Calculations on a neutral gold antisite on the ruthenium site in AuRuNb6 [No. 200] (32 atoms per supercell, pure elements as reference) with BEEF-vdW (remark: doubtful: it includes the strain energy of another functional's geometry) yield a formation energy of 0.70 eV.